Mg2YSbO6 (space group R3, No. 146) by SevenNet-l3i5 (machine-learned potential) -> lowest optical phonon at the zone centre (negative if imaginary) 164.2 cm⁻¹
Au2HgSiS3Se (space group Cm, No. 8) by DFT-HSE06 -> energy of formation -0.26 eV per atom